Relaxed structures from a DFT study of the gas-phase insertion TiCl4 + SiHCl → Ti(SiHCl2)Cl3

They can include metastable forms and fragments. Learned potentials proposed many of the starting structures.

An intermediate (5 Cl, 1 H, 1 Si and 1 Ti atoms, singlet), relaxed in ωB97X-D3(BJ):
8
pbc="F F F"
Ti 0.659 0.02 -0.09
Cl 1.657 0.197 1.831
Cl 1.583 1.481 -1.408
Cl -1.089 1.682 0.728
Cl 1.384 -1.928 -0.718
Si -2.116 -0.238 0.43
H -0.733 -0.924 0.854
Cl -1.345 -0.29 -1.627
